Computed values

Tl2ReCl6 (Fm-3m), (111) surface, 5.6 Å film
functional: PBEsol
remark: not the ground state
surface energy γ: 0.05 J m⁻²

orthorhombic HfZr<sub>2</sub>(001) surface (No. 63), slab thickness = 12.7 Å
functional: PET-OMAD-S (machine-learned potential)
surface energy γ: 1.67 J m⁻²

orthorhombic SrAg<sub>2</sub>In<sub>5</sub>(100) surface (No. 71), slab thickness = 11.0 Å
functional: PBEsol
surface energy γ: 0.67 J m⁻²

orthorhombic LaInOSe<sub>2</sub>(110) surface (No. 39), slab thickness = 7.9 Å
functional: PET-OMAD-S+D3(BJ) (machine-learned potential)
surface energy γ: 0.80 J m⁻²